First-principles data

DFT (r2SCAN) run on As substituting for Si at the Σ3 (112)[1-10] symmetric tilt grain boundary in diamond-cubic Si, substituting on the most compressed Si site, charge 0, one solute atom per 1.45 nm² (remark: not checked against measurements; a carrier is delocalized, so it depends on the cell's size) finished: segregation energy relative to a substitutional site in bulk Si (negative = favorable segregation) = -0.14 eV